First-principles data

Task: estimate the RPBE on r2SCAN geometries result for vacancy-mediated silver diffusion in hexagonal Ti₅Si₃ (pentatitanium trisilicide) in P6₃/mcm, hexagonal (occupying the Ti lattice site, associated with a missing Ti atom) (remark: not checked against measurements; activation energies built on it missed their lab check).
Answer: energy barrier for migration parallel to [001] 2.54 eV, upper-bound activation energy for migration in three dimensions 3.01 eV and energy of the highest solute–vacancy exchange transition state above the lowest-energy solute–vacancy pair 1.24 eV

Task: estimate the rev-vdW-DF2 result for SiF on CoSi(100) with mixed Co/Si termination (lateral cell area: 1.17 nm²) (remark: not checked against measurements; lies above a mixture of thinner and denser layers in rev-vdW-DF2).
Answer: adsorbate formation energy, averaged over all adsorbates at 13.7/nm², with respect to HF(g), SiH₄(g) and H₂(g) -1.38 eV

Task: estimate the HSE06 on r2SCAN geometries result for an In atom (bonded to 5 O; 2.89 Å from the defect) at interstitial H (charge -1; as a hydroxyl; nearest metals Zn at 2.4 Å, Zn at 2.5 Å, Zn at 2.6 Å, Zn at 2.6 Å and Zn at 2.7 Å) in amorphous In-Zn oxide (In:Zn = 1:3) (remark: such values missed their lab check, which had only other elements; a learned potential made the glass; it may ionize in a larger cell; metals trap two of the electrons, and in HSE06 such forms are almost never as stable as charge +1; the sign means little, as η is near 1).
Answer: ¹¹⁵In NQCC (C_Q) 93 MHz

Q: What does DD-RSH-CAM give for interstitial Ti in HfZrO4 in Cmmm (remark: a lower state may be missing; less sure for a partly filled d or f shell; this method missed its lab check)?
A: The ε(+1/-1) − Ev is 5.94 eV and the Ec − ε(+1/-1) is 0.51 eV.